When Ni<sub>5</sub>Pd<sub>2</sub>Pt<sub>2</sub> (C2/m, No. 12) is calculated with r2SCAN, the Pd-site field-gradient asymmetry parameter is 0.65, the main component V<sub>zz</sub> of the EFG tensor at Pt is 0.70 ×10²¹ V/m² and the Pt-site field-gradient asymmetry parameter is 0.50.

When Li<sub>2</sub>IrPdN (P4/mmm, No. 123) is calculated with r2SCAN, the Li-site field-gradient asymmetry parameter is 0.38, the main component V<sub>zz</sub> of the EFG tensor at Ir is -35.4 ×10²¹ V/m² and the Ir-site field-gradient asymmetry parameter is 0.00.

We ran r2SCAN on Pd<sub>2</sub>Pt<sub>5</sub>Al (Pbam, No. 55) and found that its Pd-site field-gradient asymmetry parameter is 0.51.

We ran r2SCAN+rVV10 on BaAu2Bi4 (P42/mnm) and found that its Ba-site field-gradient asymmetry parameter is 0.23, its main component V<sub>zz</sub> of the EFG tensor at Au is -1.40 ×10²¹ V/m² and its Au-site field-gradient asymmetry parameter is 0.90.

We ran r2SCAN on Pd<sub>2</sub>Ag<sub>6</sub>Au (P4<sub>2</sub>/mnm, No. 136) and found that its Pd-site field-gradient asymmetry parameter is 0.12, its main component V<sub>zz</sub> of the EFG tensor at Au is 7.25 ×10²¹ V/m² and its Au-site field-gradient asymmetry parameter is 0.10.

We ran r2SCAN on Pt<sub>2</sub>RhSi (C2/m, No. 12) and found that its Rh-site field-gradient asymmetry parameter is 0.04.

We ran r2SCAN on Ba<sub>2</sub>MgAu (P4/mmm, No. 123) and found that its Au-site field-gradient asymmetry parameter is 0.00, its modulus of the gold nuclear quadrupole coupling e²Qq/h is 96.0 MHz and its position of the highest-frequency peak in the gold NQR spectrum is 48.0 MHz.

When RhAg<sub>2</sub>Au<sub>8</sub> (C2/m, No. 12) is calculated with r2SCAN, the Ag-site field-gradient asymmetry parameter is 0.18.

When Au-197 Moessbauer spectrometry of TiAu<sub>3</sub>Zn<sub>5</sub> (P6<sub>3</sub>/mcm, No. 193) is calculated with r2SCAN, the Au-site field-gradient asymmetry parameter is 0.54.

When Ag2Au3Zn2 (Immm) is calculated with r2SCAN, the Ag-site field-gradient asymmetry parameter is 0.33.

When TlHgPS4 (P21/m) is calculated with r2SCAN+rVV10, the Tl-site field-gradient asymmetry parameter is 0.14, the main component V<sub>zz</sub> of the EFG tensor at Hg is -30.0 ×10²¹ V/m², the Hg-site field-gradient asymmetry parameter is 0.67, the modulus of the mercury nuclear quadrupole coupling e²Qq/h is 280 MHz and the position of the highest-frequency peak in the mercury NQR spectrum is 150 MHz.

When Fe<sub>2</sub>RuIr<sub>6</sub> (P-1, No. 2) is calculated with r2SCAN, the Ru-site field-gradient asymmetry parameter is 0.90.